Computed values

[DFT-HSE06] O at an interstitial site in amorphous In-Ga-Zn oxide (In:Ga:Zn = 1:3:2 at. ratio), where the defect of charge 0 is a peroxide species, first O coordinated to Ga at 1.88 Å and Zn at 2.05 Å, second to Zn at 2.13 Å and In at 2.21 Å (remark: a learned potential made the glass; not checked against measurements, and a related check on crystals missed; the RPA puts such levels lower in energy; one site in one model; includes a lasting rearrangement of the glass): transition level ε(0/2-) measured down from the CBM = 1.08 eV
[r2SCAN with HSE06 band edges] ordered Ga0.75Al0.25P (P-43m), Ru_i center, alloy with an ordered atomic arrangement (remark: a lower state may be missing): highest thermodynamically stable charge state = 2 e, lowest stable charge state = -2 e
[HSE06 on r2SCAN geometries] α-cristobalite SiO2(101) slab with 4.9 Si–H units per nm², recoil ejection of Si from the surface, Si knocked outward at 0° to the surface normal, starting 2.36 Å below the highest atom, 4 Si-O bonds to the substrate, 1.63 nm² supercell at 0 K (remark: not checked against measurements): neutral Si removal energy at frozen geometry = 21.45 eV
[r2SCAN+rVV10] shorted metal-ferroelectric-metal structure of Pca2_1 Hf0.5Zr0.5O2(001) with W(110) as top and bottom electrodes, 8 cation planes thick, ordered alloy, bcc W strained to fit the film, abrupt single-domain model, polarization counted from cubic fluorite, with Mg in place of all the outermost cations and 1 O removed for each outermost cation at its top interface, polarized away from the top interface, planes counted from the interface that the polarization points away from (remark: not checked against measurements; the film became distorted at an interface): mean cation Bader charge q_Bader in cation plane 7 = 2.67 e, mean cation Bader charge q_Bader in cation plane 8 = 2.32 e